DFT results

Task: estimate the PBEsol ΔSCF on r2SCAN+rVV10 geometries result for a surface Zn atom (bonded to 4 O; 1.3 Å below the adsorbate-free surface's top heavy atom; one of 4 alike) beside intact adsorbed SiF4 on hydroxyl-covered wurtzite-type ZnO(0001) bearing 5.6 bridge-bonded OH groups per square nanometer (surface coverage 0.92 nm⁻²) (remark: its lab check passed, but had no case like this; the slab has an unscreened polarization field; the slab's own field lowers the top's lines by roughly 0.2 eV against the substrate's; a bond of the surface opens).
Answer: core-level Zn 2p3/2 binding-energy shift (relative to the substrate's own line) 0.33 eV